Simulation summary

Calculations on GeMg3Si in Pmc21 with AM05 (remark: doubtful: it includes the strain energy of another functional's geometry) yield an energy of mixing from Mg3Si2 and Mg3Ge2 in the P4/mbm structure of 3.378 meV/atom.
With LAK, we obtain for Ge3Mg6Si in Amm2 (remark: doubtful: it includes the strain energy of another functional's geometry) an energy of mixing from Mg3Si2 and Mg3Ge2 in the P4/mbm structure of 3.201 meV/atom.
With LDA, we obtain for GeMg6Si3 in Amm2 (remark: doubtful: it includes the strain energy of another functional's geometry) an energy of mixing from Mg3Si2 and Mg3Ge2 in the P4/mbm structure of 2.220 meV/atom.